Computed values

r²SCAN predicts that HfZrO4 (Pc) has a lattice constant a of 5.078 Å, a lattice constant b of 5.051 Å, a lattice constant c of 5.266 Å, a density of 8.204 g/cm³, a mean distance to the nearest neighbour of 2.064 Å and a β of the conventional cell of 90.17 °.
r²SCAN gives In5GaP5As (P3m1) (-2% biaxial strain in the (11-20) plane) a lattice constant a of 4.101 Å, a lattice constant c of 19.95 Å, a density of 4.908 g/cm³, a mean distance to the nearest neighbour of 2.485 Å, a shortest distance from As to its first shell of neighbours of 2.562 Å and a longest distance from As to its first shell of neighbours of 2.595 Å.
HSE06+D3 predicts that Cl3F (Cmc21) (at 8 GPa) has a lattice constant a of 5.795 Å, a lattice constant b of 7.420 Å, a lattice constant c of 6.693 Å, a density of 2.893 g/cm³, a mean distance to the nearest neighbour of 1.833 Å and a shortest distance from Cl to its first shell of neighbours of 1.700 Å.
r²SCAN gives KTlTeSe4 (Cm) (ε_biax = +0.8% in the (001) plane) a lattice constant a of 10.76 Å, a lattice constant b of 8.595 Å, a lattice constant c of 5.177 Å, a density of 5.286 g/cm³, a mean distance to the nearest neighbour of 2.726 Å and a shortest distance from Tl to its first shell of neighbours of 3.307 Å.
r²SCAN gives NaCd2InS4 (I-42m) a lattice constant a of 6.070 Å, a lattice constant c of 11.29 Å, a density of 3.919 g/cm³, a mean distance to the nearest neighbour of 2.521 Å and a mean distance from S to its 4 nearest neighbours of 2.571 Å.
PBEsol gives NdTeF (Cmme) a lattice constant a of 5.825 Å, a lattice constant b of 5.840 Å, a lattice constant c of 7.561 Å, a density of 7.511 g/cm³, a mean distance to the nearest neighbour of 2.747 Å and a shortest distance from Te to its first shell of neighbours of 3.194 Å.
r²SCAN predicts that Zr3CuAu2Ga3Sn3 (P-1) (-3% biaxial strain in the (010) plane) has a lattice constant a of 5.661 Å, a lattice constant b of 6.223 Å, a lattice constant c of 7.089 Å, a density of 9.766 g/cm³, a mean distance to the nearest neighbour of 2.813 Å and a shortest distance from Au to its first shell of neighbours of 2.824 Å.
r²SCAN gives InAlN2 (I-42d) (-0.5% strain applied along the [001] axis) a lattice constant a of 4.717 Å, a lattice constant c of 9.137 Å, a density of 5.547 g/cm³, a mean distance to the nearest neighbour of 1.963 Å, a shortest distance from In to its first shell of neighbours of 2.165 Å and a longest distance from In to its first shell of neighbours of 2.165 Å.
r²SCAN predicts that MgAl2Se4 (I-42m) has a lattice constant a of 5.462 Å, a lattice constant c of 11.87 Å, a density of 3.697 g/cm³ and a mean distance to the nearest neighbour of 2.433 Å.
HSE06 predicts that Cd3STe2 (Imm2) (ε_biax = -2% in the (001) plane) has a lattice constant a of 4.389 Å, a lattice constant b of 13.20 Å, a lattice constant c of 6.481 Å, a density of 5.526 g/cm³, a mean distance to the nearest neighbour of 2.641 Å and a shortest distance from Te to its first shell of neighbours of 2.810 Å.
HSE06 gives Ba2LaTaO6 (C2/m) (under 5 GPa pressure) a lattice constant a of 10.38 Å, a lattice constant b of 6.004 Å, a lattice constant c of 6.097 Å, a density of 7.381 g/cm³, a mean distance to the nearest neighbour of 2.153 Å and a shortest distance from La to its first shell of neighbours of 2.354 Å.
r²SCAN predicts that Ba3Fe2PbO9 (P-3m1) (remark: not the ground state) has a lattice constant a of 5.724 Å, a lattice constant c of 7.029 Å, a density of 7.284 g/cm³ and a mean distance to the nearest neighbour of 2.136 Å.
HSE06 gives Pb4S3Te (C2/m) a lattice constant a of 14.34 Å, a lattice constant b of 4.313 Å, a lattice constant c of 7.463 Å, a density of 7.689 g/cm³, a mean distance to the nearest neighbour of 3.015 Å and a β of the conventional cell of 99.83 °.
r²SCAN gives CaAgAsO4 (Cmcm) a lattice constant a of 5.834 Å, a lattice constant b of 9.413 Å, a lattice constant c of 7.067 Å, a density of 4.909 g/cm³ and a mean distance to the nearest neighbour of 1.864 Å.
r²SCAN gives InAl2P2As (I-4m2) (ε_biax = -4.5% in the (110) plane) a lattice constant a of 4.013 Å, a lattice constant c of 16.30 Å, a density of 3.883 g/cm³, a mean distance to the nearest neighbour of 2.389 Å, a shortest distance from As to its first shell of neighbours of 2.419 Å and a longest distance from As to its first shell of neighbours of 2.419 Å.
r²SCAN predicts that WNi2 (Immm) (-2% biaxial strain in the (001) plane) has a lattice constant a of 2.580 Å, a lattice constant b of 3.534 Å, a lattice constant c of 7.776 Å, a density of 14.11 g/cm³, a mean distance to the nearest neighbour of 2.529 Å and a shortest distance from Ni to its first shell of neighbours of 2.515 Å.